Simulation summary

a-InGaZnO4 (low density, 4.75 g/cc), O atom (bonded to 2 In and 1 Zn; 2.85 Å from the defect) at interstitial H (charge +1; as a hydroxyl; nearest metals Ga at 2.6 Å, In at 2.8 Å, Ga at 2.9 Å, Zn at 3.0 Å and Zn at 3.4 Å); r²SCAN (remark: such values missed their lab check; a learned potential made the glass; the sign means little, as η is near 1); quadrupole coupling C_Q of ¹⁷O: -5.46 MHz; field-gradient asymmetry η: 0.91